DFT results

| compound | space group | case | functional | remark | result |
|---|---|---|---|---|---|
| interfacial S in the Mo(110)/SiO2(0001) coincidence interface (crystalline SiO2, α-quartz structure, O-terminated) | - | one solute atom per 1.19 nm², matched at 17:6 surface cells, rotated by 4.7°, SiO2 strained by -0.9% and -4.3% | DFT-PBEsol | the same calculation in r2SCAN missed its lab check; an idealized interface, with no sites tried inside the SiO2; the partner has distorted; the conductor would break within itself first; the fracture surfaces are metastable; the bare oxygen-rich face may have a lower form | Rice-Wang change in work of separation per solute atom, solute on the Mo fracture surface (negative if embrittling) -2.07 eV |
| free pair of neutral technetium and palladium atoms | - | lowest electronic state found, classical scattering by the repulsive part of the potential, by centre-of-mass energy | scalar-relativistic Hartree-Fock | not checked against measurements | cross section for momentum transfer at an energy of 100 eV 4.68 Å²; cross section for momentum transfer at an energy of 300 eV 3.06 Å²; cross section for momentum transfer at an energy of 1000 eV 1.80 Å²; cross section for momentum transfer at an energy of 3000 eV 0.982 Å² |
| monoclinic IGZO | P2/m | Ga-site Mn, with its cations ordered, net spin 4 μB at charge 0 and 5 μB at charge -1 | DFT-r2SCAN | one charge would lose its carrier to a band | generalised configuration coordinate offset ΔQ between the 0 and -1 charge states 2.51 amu^½ Å; maximum atomic displacement between charge states 0 and -1 0.24 Å |
| O vacancy in the vicinity of the a-InGaZnO4/a-SiO2 interface (model no. 2) | - | 0.5 Å into the amorphous SiO2 from interface 2, at a site bonded to 1 Si + 2 Zn | HISS | one site in one model; shallow levels aren't counted; includes a wider rearrangement of the stack | stable charge state q at EF = EV (amorphous InGaZnO4) 2 e; charge state of lowest formation energy at the conduction band minimum of amorphous InGaZnO4 0.00 e |
| amorphous oxide with a metal composition of In:Ga:Zn = 2:3:1 | - | O atom (bonded to 2 In and 1 Ga; 3.56 Å from the defect) at an O vacancy holding one H (charge +1; as H on metal; the missing O was bonded to 2 In, 1 Ga and 1 Zn; nearest metals Ga at 1.8 Å, In at 2.1 Å, Zn at 2.5 Å, In at 2.5 Å and In at 3.6 Å) | HSE06 on r2SCAN geometries | such values missed their lab check; a learned potential made the glass | ¹⁷O NMR quadrupolar coupling parameter C_Q 6.08 MHz |
| monoclinic zirconium oxide | P21/c | Zr-site Co, in its lowest form at each charge | DD-r2SCAN | not checked against measurements | transition level ε(−/0) measured from the VBM 1.33 eV; pressure dependence of the (0/-1) level above EV, d(ET − EV)/dP -4 meV/GPa; pressure coefficient of EC − ε(0/-1) 6 meV/GPa |
| CH3OH(ads) → CH3O(ads) + H(ads) on RhAl(110) with mixed Al/Rh termination | - | - | r2SCAN+rVV10//rev-vdW-DF2 | the same calculation in rev-vdW-DF2 missed its lab check | intrinsic activation energy of the surface step, from the adsorbed reactant 0.54 eV; ETS relative to the gas-phase reactant -0.23 eV |
| methylated amorphous SiO2 with 2.8 × 10¹⁴ Si-CH3/cm² and 1.4 × 10¹⁴ OH/cm² (SiOCH model) | - | reaction O-H* + HfCp2Me2 → O-Hf(C5H5)Me2* + CpH (HfCp2Me2 = bis(cyclopentadienyl)dimethylhafnium), 1.45 nm² cell | rev-vdW-DF2//r2SCAN+rVV10 | r2SCAN+rVV10 missed its lab check on barriers; one patch of a glass that a learned potential made; the slab may have a lower form | barrier height measured from the adsorbed state 1.15 eV; ΔETS (vs. separated reactants) 0.48 eV |
| perovskite CaTiO3:Sn (4 Sn_Ti per 8 f.u.) | - | one quasi-random cell, stress-free, space group P1 | DFT-PBEsol | not checked against measurements | lowest optical phonon frequency at q = 0 (40-atom cell, no non-analytic correction) 94 cm^-1; maximum optical phonon frequency at Γ (40-atom cell, LO–TO splitting neglected) 757 cm^-1 |
| CH2CH* → C2H2* + H* on the Ni/Si-terminated NiSi(010) surface (lattice parameters b < a < c) | - | - | RPBE//rev-vdW-DF2 | not checked against measurements | reaction energy relative to isolated adsorbed species, without coadsorbate interactions -0.04 eV |
| the reaction CH3CH2CHC* → CH3CHCHC* + H* on Sc/Si-terminated ScSi(010) (axes c < a < b) | - | - | harmonic transition-state theory on optB88-vdW//rev-vdW-DF2 | the same calculation in rev-vdW-DF2 missed its lab check on barriers; the program warned about an electronic state | log10 of the forward rate constant in s⁻¹ at 200 °C 5.7; log10 of the forward rate constant in s⁻¹ at 300 °C 7.0; log10 of the forward rate constant in s⁻¹ at 400 °C 7.9; base-10 logarithm of the per-site reverse rate constant in s⁻¹ at 300 °C and unit coverages 5.0 |
| reactant complex of the gas-phase oxidative addition Rh(C2H4)(acac) + H2O → RhH(C2H4)(acac)(OH) | - | singlet; acac: acetylacetonate | r2SCAN-D4//ωB97X-D3(BJ) | not checked against measurements | ΔH_298 with respect to the isolated reactants -98.4 kJ mol⁻¹ |
| H interstitial in amorphous Ga-Zn-O (Ga:Zn = 1:1) | - | mean over sites | DD-PBE0 | a learned potential made the glass; leaves out levels buried in the valence band, so may be too shallow | occupied Kohn-Sham level of H relative to the CBM, charge state -1 -3.63 eV |
| free-standing (101) slab of polar orthorhombic (Pca21) HfO2 with 8 cation layers | - | polar axis c, with 2 H2O taken up on each face and 1 × (H⁺ taken off on the positive face and H⁺ added on the negative face) per 36 Å² cell | r2SCAN+rVV10 | not checked against measurements | average Bader charge per cation in cation layer 7 from the P+ surface 2.67 e; average Bader charge per cation in cation layer 8 from the P+ surface 2.65 e |
| fluorinated α-Al2O3(0001) with 10.2×10¹⁴ F/cm² | - | reaction AlI2* + F* → Al vacancy + AlFI2(g) at a top Al atom (originally bonded to 3 F and 3 O), in a rebuilt form of the surface, 1.37 nm² cell | ωB97M-V//r2SCAN+rVV10 | not checked against measurements; a state may be metastable; the starting site has a lower form; the surface has many rebuilt forms, and lower ones may exist | etch product desorption energy 4.69 eV |
| hexafluoroacetylacetone (enol) adsorbed on bare InP(110) | - | coverage 0.68 per nm², intact | rev-vdW-DF2//r2SCAN+rVV10 | the same calculation in r2SCAN+rVV10 missed its lab check | Ead (negative values indicate attraction to the surface) -0.94 eV |
| Rh(cyclo[CCHCHCHCH])(cod) adsorbed on Rh(111) | - | cod: 1,5-cyclooctadiene | r2SCAN+rVV10//rev-vdW-DF2 | the same calculation in rev-vdW-DF2 missed its lab check; the slab's lower magnetic state isn't used | formation energy relative to Rh(s), CH4(g) and H2(g) 12.23 eV |
| Si0.5Ge0.5(100)-2×1 surface with one hydrogen atom bonded to each end of every dimer | - | (dimethylamino)trimethylsilane adsorbed, 1.22 nm² cell | optB88-vdW//r2SCAN+rVV10 | not checked against measurements; one random arrangement of the alloy | E_ads of the molecule (negative = bound) -0.62 eV |
| gas-phase reaction AlH2Cl → AlH + HCl | - | - | optB88-vdW//PBE0-D3(BJ) | the same calculation in ωB97M-V missed its lab check on main-group barriers; the saddle lies below the separated products | ΔH‡(298 K), single step 261.4 kJ mol⁻¹ |
| free pair of neutral titanium and gallium atoms | - | lowest electronic state found, relative to the separate atoms | scalar-relativistic MP2 | not checked against measurements | interaction potential at an internuclear distance of 0.25 Å 7476.7 eV; interaction potential at an internuclear distance of 0.3 Å 4836.6 eV; interaction potential at an internuclear distance of 0.35 Å 3309.6 eV; interaction potential at an internuclear distance of 0.4 Å 2366.6 eV; interaction potential at an internuclear distance of 0.45 Å 1675.1 eV; interaction potential at an internuclear distance of 0.5 Å 1183.1 eV |
| Ru(0001) surface with a 1/4 ML p(2×2) oxygen adlayer in hcp hollow sites | - | Hf atom (bonded to H and 12 C) of intact adsorbed HfCp2Me2, coverage 0.99 per nm² | RPBE ΔSCF on r2SCAN+rVV10 geometries | its lab check passed, but had no case like this; its calibration, in a metal, may not carry over; at best metastable, as a reacted form is lower; less sure for a transition metal in a compound | Hf 4f7/2 XPS peak position on a Fermi-referenced binding-energy scale calibrated with one measured line 15.81 eV |
| O interstitial in amorphous Ga-Zn-O (Ga:Zn = 1:5) | - | at a site where it rests at charge 0 as a peroxide ion, with O bonded to Zn at 1.93 Å, Zn at 1.95 Å, and O bonded to Zn at 1.95 Å, Ga at 1.98 Å | DFT-r2SCAN | a learned potential made the glass; not checked against measurements, and a related check on crystals missed; a single hole may be bound too weakly; one site in one model | defect correlation energy U_eff -0.10 eV |
| clean Cu(111) surface | - | bis(tert-butylimido)bis(dimethylamido)molybdenum adsorbed, 1.48 nm² cell | rev-vdW-DF2//r2SCAN+rVV10 | this method missed its lab check on desorption | E_ads of the molecule (negative = bound) -1.24 eV |
| F⁻ production by DEA to gas-phase PtOF2 with PtOF as the neutral fragment | - | - | ωB97M-V//ωB97X-D3(BJ) | not checked against measurements; a ground state's spin is unsure | Eth (thermochemical, 0 K) -0.81 eV |